Within DFT-r2SCAN, a neutral O vacancy (Vac<sub>O</sub>) (4-fold site) in rhombohedral MgIn<sub>2</sub>VO<sub>6</sub> (magnesium indium vanadium oxide) [R3] (40-site supercell) is found to have an average outward displacement of the defect's nearest neighbors of -0.072 Å and a greatest distance moved by any host atom of 0.624 Å.
Within DFT-r2SCAN, NiSbO4 [I41md] is found to have a near-Fermi-level density of states (DOS, window half-width ≈ 0.4 eV) of 0.119 states/eV per atom, a spin polarization near the Fermi level of 95.11 % and a maximum local spin moment of 1.034 μ_B.
the monoclinic Ba<sub>2</sub>O<sub>8</sub>Si<sub>3</sub> (001) surface [P2<sub>1</sub>/c] (13.9 Å slab) was studied in DFT-PBEsol, where its surface energy equals 1.10 J/m^2.
Within DFT-HSE06, the (100) surface of CdSbP [C2] (6.6 Å film) is found to have a mean NN distance of 2.539 Å, a geometric slab thickness excluding atomic radii of 5.843 Å and a minimum nearest-neighbour distance of 2.181 Å.
Within HSE06+D3(BJ), monoclinic GeS<sub>4</sub>Se<sub>6</sub>Sn<sub>4</sub> [Cm] is found to have a conduction-band effective mass of 0.40 m0.
Within TM, Ge substituting for Bi in SrBi2O6 [P-31m] (1 in 6) is found to have a net spin magnetic moment per cell of 0.999 μ_B and a maximum local spin moment of 0.130 μ_B.
Within TM, the monoclinic Ga-Al compound Ga<sub>8</sub>Al<sub>3</sub> (100) surface [C2/m] (4.3 Å slab) (remark: doubtful) is found to have a near-Fermi-level density of states (DOS, window half-width ≈ 0.2 eV) of 0.474 states/eV per atom.
the monoclinic ClNaO<sub>2</sub> (100) surface [C2/c] (11.6 Å slab) was studied in HSE12, where its calculated minimum direct band gap equals 5.197 eV.
Lu2S2Te [Immm] was studied in PET-OMat-S (machine-learned potential) (remark: without LO-TO splitting), where its top zone-centre optical mode equals 308 cm⁻¹.
A Zr dopant on a Fe site (Zr<sub>Fe</sub>) in awaruite (FeNi<sub>3</sub>) (1 in every 8 substituted) was studied in r²SCAN+rVV10, where its near-Fermi-level density of states (DOS, window half-width ≈ 0.4 eV) equals 0.568 states/eV per atom, its spin polarization near the Fermi level equals -54.10 %, its net spin magnetic moment per cell equals 37.63 μ_B and its maximum local spin moment equals 3.286 μ_B.
Within DFT-HSE06, the (001) surface of Zr2MoGe6 [C222] (20.6 Å film) (remark: doubtful: it includes the strain energy of another functional's geometry) is found to have a surface energy of 1.61 J/m^2.
Within HISS, the (010) surface of In4AlN5 [Cm] (3.4 Å film) (remark: doubtful: the cells may differ in a second way, such as a distortion that only some of them made, so their differences needn't come from the stated change) is found to have a calculated minimum direct band gap of 2.542 eV.